Calculated properties

Compound & Theory & Valence-band edge of HfS2 above that of SrSe [eV] & Conduction-band edge of HfS2 above that of SrSe [eV] \\
\hline
P-3m1 HfS2(0001) on Fm-3m SrSe(100) & r2SCAN+rVV10 with HSE06 band edges & -1.53 & -2.62 \\